LAK on r2SCAN+rVV10 geometries run on niobium-doped 2H-WS2 (P63/mmc) at a doping level of 3.7×10²⁰ atoms/cm³ (2% W-site substitution), neutral dopants periodically arranged in the layered bulk, cell fixed to the undoped r2SCAN+rVV10 one, spin-orbit interaction omitted (remark: not checked against measurements) finished: Fermi level below the valence band edge (undoped host with as many holes in rigid bands) = 0.277 eV, density of states at the Fermi level (undoped host with as many holes in rigid bands) = 2.1e+21 per eV per cm³